According to r²SCAN, Al6 B1 Fe10 (space group No. 162) has a heat of formation of -0.12 eV atom⁻¹.

According to r²SCAN, Ta4Si3N8 (space group P63/mmc) has a heat of formation of -0.87 eV atom⁻¹.

According to r²SCAN, D022 NbPd3(111) surface (space group No. 139) has a surface formation energy of 2.15 J m-2.

At the the study of a defect in DD-RSH-CAM (on r²SCAN+rVV10's structures) level, interstitial hydrogen in Al1 In1 O3 (space group No. 62) shows a DD-RSH-CAM donor level of Hi below the conduction band minimum of 0.20 eV, a DD-RSH-CAM acceptor ionisation energy of the defect, measured from the valence band edge of 5.86 eV and a min(ET − EV, EC − ET) for the deepest defect level in DD-RSH-CAM of 0.20 eV.